DFT results

[r2SCAN+rVV10 on r2SCAN geometries] HF/Si(100) at a coverage of 3.4 HF per nm² (starting from the clean p(2×2) buckled-dimer surface), recoil ejection of H from the surface, PKA: H with 1 H–Si bond to the surface, depth from topmost atom: 0.08 Å, direction: outward normal, cell: 1.18 nm², temperature: 0 K (remark: the same calculation in r2SCAN missed its lab check on differences between elements' cohesive energies): unrelaxed binding energy of H (cost of removal as a neutral atom, all atoms fixed) = 3.51 eV
[PBEsol on r2SCAN geometries] aminated m-HfO2(001) with 3.8 NH2 and 3.8 OH per nm², all in bridging positions, recoil ejection of Hf from the surface, Hf launched straight out along the surface normal, 5×Hf-O + 1×Hf-N bonds, 2.15 Å under the highest atom, A = 1.06 nm², T = 0 K (remark: not checked against measurements): unrelaxed binding energy of Hf (cost of removal as a neutral atom, all atoms fixed) = 23.75 eV
[PBEsol on r2SCAN geometries] F-modified Al(110) (8.9 F nm⁻² added to the bare surface), recoil ejection of F from the surface, outermost F coordinated to 1 Al of the surface, kicked straight out along the normal, lateral cell area 0.90 nm², 0 K (remark: the same calculation in r2SCAN missed its lab check on differences between elements' cohesive energies): unrelaxed binding energy of F (cost of removal as a neutral atom, all atoms fixed) = 7.32 eV